GeGa2Se2Te2 in I-4m2, No. 119, in the GeSb2Se2Te2 lattice by r²SCAN -> D(E) averaged from about 0.2 eV below to about 0.2 eV above E_F 0.460 states/eV per atom